Pn-3m Cu2O(111) on P63/mmc ScAl3C3(0001) was studied in r²SCAN+rVV10 with HSE06 band edges, where its valence band step from ScAl<sub>3</sub>C<sub>3</sub> to Cu<sub>2</sub>O equals -0.892 eV and its conduction band step from ScAl<sub>3</sub>C<sub>3</sub> to Cu<sub>2</sub>O equals 0.330 eV. InOBr on WSe2 was studied in r²SCAN+rVV10 with HSE06 band edges, where its conduction band step from WSe<sub>2</sub> to InOBr equals -0.750 eV.